Simulation summary

[B2GP-PLYP-D3(BJ)//ωB97X-D3(BJ)] the gas-phase dissociative ionization e⁻ + InBr3(PMe3) → InBr2(PMe3) + Br⁺ + 2 e⁻ (remark: not checked against measurements): thermochemical threshold at 0 K = 15.21 eV